Calculated properties

Crystal	Space group	Functional	Remark	Result
B2 Ta3	P4/mbm	r2SCAN	-	bare intraband plasma frequency ħω_p 4.76 eV; minimum unscreened plasma energy over polarizations 4.32 eV; lowest plasmon energy ħω_pl 23.20 eV; opaque-surface solar absorptance α_sol 44 %; VLT (10 nm film) 21 %; width of the hyperbolic frequency range 0.00 eV
Ni1 Si3 Ti3	C2/m	r2SCAN	-	NN Ni–Si separation 2.19 Å; shortest Si–Si bond length 2.37 Å; NN Ti–Si separation 2.56 Å
Ca2Rh2Zn	C2/c	r2SCAN	metallic, and in good metals electrons carry most of the heat	bulk modulus divided by modulus of rigidity 2.69; longitudinal wave speed c_L 4.42 km s⁻¹; transverse acoustic velocity 2.21 km s⁻¹; mean sound velocity v_m 2.47 km s⁻¹; Θ_D 270 K; lower limit of lattice thermal conductivity 0.66 W m-1 K-1
Co1 Nb2 O6	Pbcn	HSE06	-	computed energy gap 3.64 eV
Au5 Zn4	P63/mcm	r2SCAN	-	DOS at the Fermi level (SOC included) 0.27 per eV per atom
Cu1 Pa1 Te3 Tl1	Cmcm	r2SCAN+rVV10	-	energy above the convex hull 0.0 meV per atom; E_coh per atom 4.16 eV atom⁻¹; density 7.85 g/cm^3; ΔE_f with SOC -0.656 eV atom⁻¹
Mn(OH)Cl	Pnma	r2SCAN+U+rVV10 shifted to the HSE06 gap	-	refractive index at 589 nm for light polarized along a 1.79; index of refraction for b-polarized light (589 nm) 1.81; n_c(589 nm) 1.79
KLiTcBr6	P-31c	r2SCAN+rVV10	-	mean Bader charge on potassium atoms 0.85 e; mean Bader charge on lithium atoms 0.91 e; mean Bader charge on technetium atoms 1.45 e; mean Bader charge on bromine atoms -0.54 e